formula; system; functional; remark; emission width at 0 K (hole capture at charge -2) [eV]
m-HfO2; Sc_Hf–Vac_O, 4-fold Hf-coordinated O site, mean distance 2.20 Å, total magnetic moment 0 μB for q = -1 and 1 μB for q = -2; r²SCAN; "the pair isn't bound at some charges; one charge would lose its carrier to a band; the host also self-traps holes; such values missed their lab check"; 0.45